Simulation summary

Ta2V3 in Fmmm / DFT (PBEsol) / DOS within ~0.2 eV of E_F: 1.354 states/eV per atom / isotropic shear modulus μ (Hill approximation): 28.48 GPa / Young's modulus (Voigt–Reuss–Hill average): 81.52 GPa / Poisson's ratio from the Hill-averaged bulk and shear moduli: 0.431 / aggregate compressional wave velocity V_P: 4.527 km s⁻¹ / speed of sound (shear waves, polycrystal): 1.577 km s⁻¹
ordered Si1.5Ge0.5C3 in Cm, biaxially strained by +0.75% in the (100) plane / DFT (PBEsol) / min. optical phonon freq. at Γ (imag. as negative): 157.6 cm⁻¹